[r²SCAN] KHgSb (P63/mmc): total magnetic moment per atom = 0.00 μB/atom
[r²SCAN] BaTaNbO6 (P-1): formation enthalpy = -3.20 eV/atom
[r²SCAN+rVV10, from the optical spectrum] 3R-CNb2S2: ωp,intra = 2.11 eV
[a learned potential, which relaxed it where DFT didn't] BLiO3Sr (C2/c): volume V from ML-potential-only geometry optimization = 10.85 A^3/atom, ΔEf (MLIP-only relaxation) = -2.927 eV/atom, MLIP E_hull (MLIP-relaxed structure) = 45 meV per atom
[r²SCAN] NaSrAg2As2 (sodium strontium silver arsenide) (P-3m1): cell volume per atom = 23.6 A^3/atom
[r²SCAN] AlHS2 (Cc): formation enthalpy = -0.82 eV/atom
[r²SCAN+rVV10] KAg2VS4 (potassium silver vanadium sulfide) (I-42m): cell volume per atom = 22.8 A^3/atom
[Boltzmann equation in PET-MAD, on a structure that the potential relaxed and DFT didn't] Ca6Cl6I6PbS (R-3), temperature: 300: average lattice thermal conductivity at 300 K from the Boltzmann transport equation with a machine-learned potential = 0.61 W/(m K), κph at 300 K along the most thermally conductive direction, from the BTE using a machine learning potential (MLP) = 0.72 W/(m K), lattice thermal conductivity along the least conductive direction at 300 K (BTE, machine-learned potential) = 0.56 W/(m K), κph anisotropy ratio (max/min, 300 K, MLFF + BTE) = 1.29, Tr(κL)/3 of the isotope-pure crystal at 300 K from the phonon Boltzmann equation with an ML interatomic potential = 0.62 W/(m K), mean relative phonon linewidth at 300 K (BTE, machine-learning potential) = 4.5 %